DFT results

intermediate IM2 in the attack of HF on Ga(OH)2(H2O)-AsH2 (a molecular model of GaAs) leading to Ga–As cleavage in water, 1 further explicit water, etchant at 1 mol/L, a path on which the metal first binds the new group; at this point: with the bond whole and a new group other than water on the metal by B3LYP-D4/C-PCM → d(Ga–As) for the bond to the leaving group 2.480 Å, Ga-F bond length (entering group) 1.832 Å, entering group–reaction centre–leaving group bond angle 105 degrees